DFT results

r²SCAN run on orthorhombic dicalcium germanide (Ca₂Ge) (Pnma) finished: bulk modulus B_0 = 38 GPa
r²SCAN+D4 run on tetragonal lanthanum oxytelluride (La₂O₂Te) (I4/mmm) finished: bulk modulus B_0 = 74 GPa
r²SCAN+rVV10 run on Th2PdSi3 (Fmmm) finished: bulk modulus B_0 = 132 GPa
r²SCAN run on hexagonal Pt₅Ra (P6/mmm) finished: bulk modulus B_0 = 158 GPa
r²SCAN run on ScTi3As2 (I4mm) finished: bulk modulus B_0 = 124 GPa
r²SCAN+rVV10 run on orthorhombic Nb₃Sc₂Ge₃ (Amm2) finished: bulk modulus B_0 = 143 GPa
r²SCAN run on LiTi7Al24 (P4/mmm) finished: bulk modulus B_0 = 108 GPa
r²SCAN+rVV10 run on Ga3AsTeSe2 (Cm) finished: bulk modulus B_0 = 45 GPa
r²SCAN+U run on monoclinic iron tetrapolyvanadate (Fe₂V₄O₁₃) (P2₁/c) finished: bulk modulus B_0 = 43 GPa
r²SCAN+rVV10 run on K5P3O10 (C2/c) finished: bulk modulus B_0 = 34 GPa
r²SCAN run on monoclinic Zr₃Th₂Ge₄ (P2₁/c) finished: bulk modulus B_0 = 116 GPa
r²SCAN run on orthorhombic Rh₃Pr₃Li (Cmcm) finished: bulk modulus B_0 = 79 GPa
r²SCAN+rVV10 run on Heusler InNi₂Sc finished: bulk modulus B_0 = 138 GPa
r²SCAN+rVV10 run on monoclinic CdAg₂GeS₄ (Pc) finished: bulk modulus B_0 = 61 GPa
r²SCAN run on orthorhombic CaNi₂O₅ (Pmmn) finished: bulk modulus B_0 = 103 GPa
r²SCAN run on YMg2Rh3 (P-3m1) finished: bulk modulus B_0 = 121 GPa